Computed values

When an In atom (bonded to 4 O; 1.74 Å from the defect) at an O vacancy holding one H (charge -1; as H on metal; the missing O was bonded to 4 In; nearest metals Ga at 1.7 Å, In at 1.7 Å, In at 1.8 Å, In at 3.2 Å and Zn at 3.6 Å) in amorphous oxide with a metal composition of In:Ga:Zn = 4:1:1 is calculated with HSE06 on r²SCAN geometries (remark: such values missed their lab check, which had only other elements; a learned potential made the glass; it may ionize in a larger cell; metals trap two of the electrons, and in HSE06 such forms are almost never as stable as charge +1), the QCC C_Q for In-115 is -148 MHz.

When the etch step (*N)3Si(NH2) + HF(g) + H2O(g) → (*N)3SiF + H2O(g) + NH3(g) (HF replacing NH2, with H2O as the proton's relay) on non-crystalline Si3N4 with surface concentrations [NH2] = 4.3 nm⁻² and [NH] = 4.3 nm⁻² (at the Si that starts bonded to N at 1.72, N at 1.75, N at 1.77 and N at 1.77 Å, whose 1.72 Å bond breaks, 1.16 nm² cell) is calculated with HSE06-D3(BJ)//r²SCAN+rVV10 (remark: not checked against measurements; its edge-sharing tetrahedra may be unusually reactive; one patch of a glass that a learned potential made; one site of one small amorphous model; the surface is metastable, as it has a lower form), the energy of reaction for infinitely separated reactants and products is -0.95 eV, the energy of the adsorbed products relative to the separated reactants is -1.90 eV and the total desorption energy of the two gaseous products is 0.95 eV.

When SiC (space group F-43m) (in tension along [110], other stresses relaxed) is calculated with r²SCAN, the strain energy at 1% tensile strain is 1.5 meV/atom, the strain energy at 2.5% tensile strain is 9.4 meV/atom, the strain energy at 5% tensile strain is 35.7 meV/atom, the strain energy at 7.5% tensile strain is 76.4 meV/atom, the strain energy at 10% tensile strain is 128.9 meV/atom and the strain energy at 12.5% tensile strain is 191.0 meV/atom.

When one CO molecule in SiN:H (amorphous, H content 20 at.%, model Si44N62H26) (at one cell's bottleneck, centred 1.47 Å from the nearest atom of the undisturbed glass, closest contact C to H 1.99 Å) is calculated with r²SCAN on r²SCAN+rVV10 geometries (remark: not checked against measurements; the glass is a bond-switching model; for the intact gas, which may also react with the glass; what the saddle joins is unconfirmed), the permeation barrier (highest point on the lowest-barrier path through the glass, relative to the free gas) is 3.51 eV and the migration energy E_m (deepest site to the peak of the lowest-barrier path across the glass) is 3.00 eV.

We ran r²SCAN on an O atom (bonded to 2 In, 1 Ga and 1 Zn; 3.15 Å from the defect) at interstitial H (charge +1; as a hydroxyl; nearest metals In at 2.6 Å, In at 2.6 Å, In at 2.7 Å, Ga at 2.8 Å and Ga at 2.9 Å) in amorphous oxide with a metal composition of In:Ga:Zn = 3:1:2 (remark: such values missed their lab check; a learned potential made the glass) and found that its oxygen-17 quadrupolar coupling C_Q is 3.90 MHz and its EFG tensor asymmetry is 0.43.

When a lone rhodium adatom at a B step on Rh(111) whose edge has aluminum in every second site is calculated with transition-state theory on PBEsol (remark: the same calculation in r2SCAN+rVV10 missed its lab check on barriers; the adatom is metastable, as it's lower once it enters or rearranges the surface; the added element's arrangement is assumed; the prefactor is assumed, and may be tenfold off; only a scale, as the barrier is under 3 kT), the interlayer mass-transport rate per path, exchange mechanism, downward, at 250 °C is 1.1e+11 s⁻¹ and the interlayer mass-transport rate per path, exchange mechanism, downward, at 400 °C is 2.2e+11 s⁻¹.

We ran scalar-relativistic CCSD(T) on an isolated pair of neutral Cl and As atoms (lowest electronic state found, relative to the separate atoms) (remark: not checked against measurements) and found that its E_int at R = 0.4 Å is 2026.0 eV, its E_int at R = 0.45 Å is 1497.1 eV, its E_int at R = 0.5 Å is 1110.7 eV, its E_int at R = 0.6 Å is 605.6 eV, its E_int at R = 0.7 Å is 354.6 eV and its E_int at R = 0.8 Å is 222.8 eV.

When an oxygen interstitial (O_i) in rhombohedral Sb2Te3 (with the pure elements as reservoirs) is calculated with rev-vdW-DF2 with HSE06 band edges (remark: an unsure finite-size correction; a lower state may be missing; not checked against measurements), the formation energy for E_F in the middle of the band gap is -1.11 eV and the stable charge state q at midgap E_F is -2 e.

We ran r²SCAN on Si substituted at the Ti position in non-crystalline Ti42C17N41 (mean over sites) (remark: not checked against measurements; a learned potential made the glass) and found that its E_sub (vs. bulk Si and bulk Ti) is 2.46 eV.

When the band of the antisymmetric C-H stretch of CH3 bonded to N (the higher in wavenumber of 2 such; 3 modes per cell) at the reacting site before the step O-Hf(C5H5)(NMe2)2* → O-HfH(C5H5)(NMe2)* + MeN=CH2 (earlier: HfCp(NMe2)3 binds at O-H and loses NMe2 as HNMe2) on α-cristobalite SiO2(101) with 4.9 single silanols per nm² (1.6 nm² cell) is calculated with rev-vdW-DF2, the ⟨d⟩ of the stretching bonds is 1.101 Å.

When the gas-phase bond fission of BiCl2 yielding BiCl + Cl is calculated with ωB97M-V//ωB97X-D3(BJ) (remark: not checked against measurements), the bond dissociation energy D_0 is 2.76 eV.

When HI* + O* → OH* + I* on NiAl (110), mixed Al–Ni terminated surface is calculated with r²SCAN+rVV10//rev-vdW-DF2 (remark: not checked against measurements), the surface reaction energy ΔE, each adsorbate in its own cell is -1.41 eV.

We ran HSE on a-Al2O3/a-InGa3Zn2O8 interface with a nearby oxygen vacancy (1.2 Å into the amorphous Al2O3 from interface 1, total charge 0, reaction: the O vacancy + H2 → 2 H on its cations) (remark: one path at one site in one model; the products have a lower arrangement; not checked against measurements) and found that its barrier height for the reverse reaction is 0.87 eV and its energy of the final state relative to the initial state is -0.36 eV.

When the reaction O-H* + MoO2Cl2 → O-MoO2Cl* + HCl at a full inhibitor layer of (dimethylamino)trimethylsilane (bound by SiMe3(NMe2) + H* → SiC3H9* + C2H7N; 3.0 per nm²), less one molecule per cell, on hydroxylated (-111) surface of monoclinic ZrO2, with 4.5 bridging OH groups per nm² (1.33 nm² cell) is calculated with r²SCAN+rVV10 (remark: not checked against measurements), the reaction energy including product desorption, relative to the separated reactants is -1.37 eV.

When a surface Mo atom (bonded to O and 10 Mo, and to O of the adsorbate; 1.1 Å below the adsorbate-free surface's top heavy atom) beside intact adsorbed H2O on Mo(110) with one threefold-site O atom per two top-layer Mo atoms (2×1 periodicity) (coverage 0.89 per nm²) is calculated with RPBE ΔSCF on r²SCAN+rVV10 geometries, the binding energy of the Mo 3d5/2 photoemission line (zero at the Fermi level, calibrated using one measured line) is 228.11 eV and the E_B(Mo 3d5/2) − E_B(substrate Mo 3d5/2) is 0.21 eV.

We ran r²SCAN+rVV10 on monoclinic (P21/c) HfO2 with Gd on 6.25% of the cation sites and compensating vacancies on 1.56% of the O sites (clamped to the polar phase's (111) plane at +1% biaxial strain, in its own lowest orientation, one quasi-random Hf30Gd2O63 cell) (remark: not checked against measurements; the monoclinic phase is strongly distorted) and found that its mean static relative permittivity at constant strain is 29.8, its static permittivity normal to the film at fixed strain, with its long axis at about 55° to the film's normal, its twofold axis at about 55° to the film's normal and the normal within its acute angle is 24.7, its ⟨ε_∞⟩ is 4.51, its minimum principal value of the static relative permittivity tensor at fixed strain is 16.7, its intermediate principal static κ at fixed strain is 24.4 and its maximum principal static dielectric constant, strain-clamped is 48.1.

When an O atom (of a hydroxyl; neighbours Ga at 2.00 Å (which has 5 O), Zn at 2.04 Å (5 O), In at 2.31 Å (5 O); H at 0.972 Å; 0.97 Å from the defect) at interstitial H (charge -1; as a hydroxyl; nearest metals Ga at 2.3 Å, Ga at 2.4 Å, Zn at 2.4 Å, In at 2.6 Å and Zn at 2.7 Å) in a-InGaZnO4 is calculated with r²SCAN ΔSCF (remark: a learned potential made the glass; it may ionize in a larger cell; metals trap two of the electrons, and in HSE06 such forms are almost never as stable as charge +1; includes a lasting rearrangement of the glass; without the cell's charged background, about 0.2 eV higher per unit of positive charge), the O 1s XPS binding energy shift vs. the mean over O atoms in the defect-free film is 0.84 eV.

We ran PBE0-D3(BJ)//ωB97X-D3(BJ) on RhCl(CO)3(g) dissociating to RhCl(CO)2(g) and CO(g) (remark: not checked against measurements) and found that its bond dissociation energy D_0 is 1.39 eV.

When the gas-phase dissociative ionization e⁻ + GeCl3(NMe2) → GeCl2(NMe2)⁺ + Cl + 2 e⁻ is calculated with ωB97M-V//ωB97X-D3(BJ) (remark: not checked against measurements), the thermochemical threshold at 0 K is 11.15 eV.

We ran HSE on a substitutional zinc impurity at the gallium site (ZnGa) in beta-Ga2O3 (space group C2/m) (in its lowest form at each charge) (remark: not checked against measurements) and found that its V_rel (q = 0) is 3.7 Å^3.

We ran RPBE//rev-vdW-DF2 on the reaction CCCCC* → CCCC* + C* on Al-terminated θ-CuAl2(001) (remark: not checked against measurements; the surface itself rearranges) and found that its surface reaction energy ΔE, each adsorbate in its own cell is 0.48 eV.

When a substitutional gallium impurity at the lead site (GaPb) in Pb2ZrTiO6 (space group R3m) (on the 3a site with 9 O neighbours at a mean 2.77 Å) is calculated with DD-RSH-CAM (remark: this method missed its lab check), the max. stable charge state q is 1 e and the q_min (lowest stable charge state) is -1 e.

When a substitutional hafnium impurity at the niobium site (HfNb) in ferroelectric LiNbO3 (with the pure elements as reservoirs) is calculated with r²SCAN with HSE06 band edges (remark: not checked against measurements), the formation energy for E_F in the middle of the band gap is -0.83 eV and the stable charge state q at midgap E_F is -1 e.

We ran RPBE//rev-vdW-DF2 on the reaction cyclo[C(CH2CH3)(Si)CHCHCHCH]* → (EtCp)* + Si* on Ni-terminated δ-Ni2Si(100) (axes b < a < c) and found that its forward activation barrier from the adsorbed reactant is 0.62 eV.

We ran HSE06 ΔSCF on r²SCAN geometries on a substitutional nickel impurity at the aluminum site (NiAl) in alpha-Al2O3 (charge +1, atom: O with 1 Ni at 1.88 Å and 3 Al at 1.88 to 2.03 Å, 1.9 Å from the defect) (remark: such values missed their lab check) and found that its ΔE_B(O 1s) relative to the perfect crystal is 0.38 eV.

When the gas-phase reaction BiH2(SMe) → BiH + MeSH is calculated with r²SCAN-D4//PBE0-D3(BJ) (remark: not checked against measurements; the products need a change of spin), the one-step activation enthalpy at 298 K is 106.6 kJ mol⁻¹.

We ran ωB97M-V//ωB97X-D3(BJ) on the gas-phase ion-pair formation e⁻ + AsH2(NH2) → AsH(NH2)⁺ + H⁻ + e⁻ (remark: not checked against measurements) and found that its thermochemical threshold at 0 K is 9.46 eV.

When SiF adsorbed on Si-terminated C54-TiSi2(111) precovered with 17.6 Si per nm² (1.36 nm² cell) is calculated with optB88-vdW//rev-vdW-DF2 (remark: the same calculation in rev-vdW-DF2 missed its lab check on clean surfaces; the surface itself rearranges; the layer rearranges into a lower form than its reference; the layer has a lower arrangement that the search missed; the search may have missed a lower arrangement of the layer), the formation energy (gas-phase references: HF, SiH4, H2) is -1.78 eV.

When the Cu–Cu pair (neutral atoms, isolated) (lowest electronic state found, spin-unrestricted) is calculated with scalar-relativistic r²SCAN (remark: spin-contaminated, so the true ground state's may differ), the difference between the numbers of majority- and minority-spin electrons at 1.1 Å is 0.00 and the difference between the numbers of majority- and minority-spin electrons at 1.2 Å is 0.00.

When an O atom (bonded to 1 In and 2 Ga; 3.26 Å from the defect) at an O vacancy holding one H (charge +1; as H on metal; the missing O was bonded to 3 In and 1 Ga; nearest metals Ga at 1.8 Å, In at 2.3 Å, In at 2.4 Å, Ga at 3.2 Å and In at 3.3 Å) in amorphous indium gallium oxide with an atomic In:Ga ratio of 1:1 is calculated with HSE06 on r²SCAN geometries (remark: such values missed their lab check; a learned potential made the glass), the oxygen-17 quadrupolar coupling C_Q is 4.85 MHz.

When wurtzite Ga0.75Sc0.25N with La on 12.5% of the cation sites (stress-free, one quasi-random Ga30Sc12La6N48 cell) is calculated with r²SCAN+rVV10 (remark: the same calculation in HSE06 missed its lab check), the computed electronic band gap (counting any defect levels) is 2.08 eV.

We ran rev-vdW-DF2 on Ge on Se's site in free-standing monolayer 2H-WSe2 (remark: not checked against measurements) and found that its formation energy when neutral (from diamond-structure Ge and solid Se) is 3.04 eV.